Calculated properties

Calculations on a sheet of Hf2ZrSeS5 with r2SCAN meta-GGA (remark: doubtful: it includes the strain energy of another functional's geometry) yield a mixing energy relative to isostructural Hf3SeS5 and Zr3SeS5 sheets of 0.446 meV/atom.